## Fe5CoB2 (Pmmn, #59), (112) slab
r²SCAN results
surface energy σ: 2.55 J/m²

## Sc7HfIr16Al8 (Fm-3m, #225)
r²SCAN results
compression modulus: 216 GPa